Crystal  Case  Method  Remark  Result
gaseous Ti(NMe2)⁺  triplet, cation of: (dimethylamido)titanium  ωB97X-D3(BJ)  -  Ti–N interatomic distance 1.827 Å
CH3NHC on Si-terminated MnP-type RhSi(011), axes b < a < c  -  rev-vdW-DF2  -  net charge of the adsorbed species by Bader analysis -0.50 e; Δφ on adsorption at 1.58 nm² per adsorbate -0.73 eV; highest harmonic wavenumber of the adsorbate 3390 1/cm
the aqueous conversion of [MoOF3(OH)(H2O)]⁻ (distorted octahedral, doublet) to [MoOF3(OH)]⁻ (trigonal bipyramidal, doublet)  balanced by liquid water  LC-ωPBE-D3(BJ)/SMD//B3LYP-D4 with no outer waters  not checked against measurements  standard Gibbs free energy change at 25 °C -7.4 kJ/mol
gas-phase dissociation Rh(NMe2)2 → Rh(NMe2) + NMe2  -  r2SCAN-D4//ωB97X-D3(BJ)  not checked against measurements  bond strength (BDE, 0 K) 2.74 eV